First-principles data

r2SCAN+rVV10 run on Sn3Si3C4Ge2 in No. 156 finished: formation enthalpy = 0.46 eV/atom
DFT-PBEsol run on Li6MoO6 in R-3 finished: crystal density = 3.230 g cm⁻³, mean nearest-neighbour (NN) spacing = 1.922 Å, a-axis length = 7.766 Å, unit cell dimension c = 6.896 Å, average Mo-site bond length (6 nearest neighbors) = 1.925 Å
DFT-PBEsol run on SrCaLa2Ag2Te6 in No. 6 finished: volume = 31.3 Å³/atom
SevenNet-l3i5 (machine-learned potential) run on LaY2Co4Pb2 in No. 12 finished: minimum optical phonon frequency ω_min at the Γ point (imaginary modes negative) = 53.24 1/cm
PET-OMat-S (machine-learned potential) run on MgCd2Zn3Te6 in No. 8, (010)-plane biaxial strain: -0.75% finished: energy difference ΔE with respect to the unstrained lattice = 0.785 meV per atom, average in-plane normal stress (+ tensile, − compressive) = -0.516 GPa
DFT-r2SCAN run on Mg3P2O8 in No. 64, (001)-plane biaxial strain: +1% (remark: doubtful) finished: hole effective mass (harmonic mean over directions) = 2.873 m_0
DFT-PBEsol run on Ag4ZnCdO8 in No. 216, with the lattice vectors of Cu4ZnCdO8 (remark: doubtful: the cells may be in different spin or electronic states, so their differences needn't come from the stated change) finished: near-Fermi-level density of states (DOS, window half-width ≈ 0.4 eV) = 0.887 states/eV per atom
DFT-r2SCAN run on Nb2Mo5 in R-3m finished: crystal density = 9.705 g cm⁻³, mean nearest-neighbour (NN) spacing = 2.726 Å, a-axis length = 4.510 Å, unit cell dimension c = 19.40 Å, average Mo-site bond length (8 nearest neighbors) = 2.759 Å
DFT-r2SCAN run on Ba2AgAu4Sb3 in No. 115, +0.75% uniaxial deformation along [110] finished: near-Fermi-level density of states (DOS, window half-width ≈ 0.2 eV) = 0.270 states/eV per atom, energy difference ΔE with respect to the unstrained lattice = 0.121 meV per atom, uniaxial stress σ (positive in tension) = 0.285 GPa
PET-OMat-S (machine-learned potential) run on ZrMnRh2 in No. 123 finished: Debye temperature from elastic constants = 366.8 K
PET-OMat-S (machine-learned potential) run on PdNiIn2Bi in No. 156 finished: bulk modulus B = 73 GPa
DFT-PBEsol run on Pd2GaS3 in No. 8 finished: formation enthalpy = -0.45 eV/atom